Computed values

crystal, theory, remark, formation energy (against CH4(g) and H2(g)) [eV]
CH₃CHC/Ru(0001), r²SCAN+rVV10//rev-vdW-DF2, the same calculation in rev-vdW-DF2 missed its lab check, 1.93